| formula | space group | system | functional | remark | result | experimental value |
|---|---|---|---|---|---|---|
| AlGaNP | R3m, No. 160 | neutral phosphorus vacancy (VP), 28-atom simulation cell, with respect to the elemental phases | GGA-PBEsol | - | defect formation enthalpy ΔHf 1.36 eV | - |
| Ge2SiC(11-20) slab | R3m, No. 160 | slab thickness = 5.3 Å | GGA-PBEsol | - | N(E) within ~0.2 eV of EF 0.388 states/eV per atom | - |
| Sn3GeO4 | I4mm, No. 107 | - | LDA | doubtful: it includes the strain energy of another functional's geometry | mixing enthalpy with respect to P4/nmm SnO and P4/nmm GeO 6.142 meV per atom | - |
| In3BN4 | P-43m, No. 215 | - | PET-MAD-S 1.6 (machine-learned potential) | - | VRH shear modulus G 103.8 GPa; isotropic Young's modulus in the Voigt–Reuss–Hill (VRH) scheme 262.0 GPa; maximum phonon frequency at Γ (simulation cell) 707.4 1/cm; mixing enthalpy with respect to F-43m BN and F-43m InN 321.2 meV per atom | - |
| AgAl(11-20) slab | P-6m2, No. 187 | slab thickness = 4.4 Å | PET-OMat-S (machine-learned potential) | - | surface energy σ 0.91 J/m2 | - |
| WSeTe | P63mc, No. 186 | neutral selenium vacancy (VSe), 24-atom simulation cell, with respect to the elemental phases | PET-OMat-S (machine-learned potential) | doubtful: it includes the strain energy of another functional's geometry | defect formation enthalpy ΔHf 3.37 eV | - |
| galena (lead sulfide) | - | (110) slab, slab thickness = 8.5 Å | HSE | - | VBM depth below vacuum 5.14 eV | PbS (Fm-3m): ionisation energy 5 eV (photoemission threshold) |
| Os3Sn15O14 | Cm | neutral O vacancy (site 6 of 10), 32-atom cell | HSE06@PBE | - | computed largest gap near EF 2.120 eV; computed energy gap between occupied and unoccupied states 2.120 eV | - |
| ReMoWO9 | P3m1, No. 156 | - | TPSS | doubtful: it includes the strain energy of another functional's geometry | E_f -1.81 eV/atom | - |
| yttrium niobate | P21, No. 4 | neutral niobium-on-yttrium antisite defect (NbY), 24-atom supercell | GGA-PBE | doubtful | net spin magnetic moment per cell 1.99 Bohr magnetons; maximum local spin moment 0.479 Bohr magnetons | - |
| Mg2CdZn2O5 | Cm | neutral O vacancy (next to 4 Mg), 30-atom cell | LDA | - | computed energy gap between occupied and unoccupied states 0.000 eV | - |
| CaMg2Bi2 | P-3m1 | (0001) surface, 22.8 Å film | GGA-PBEsol | - | CBM depth below vacuum 3.10 eV | - |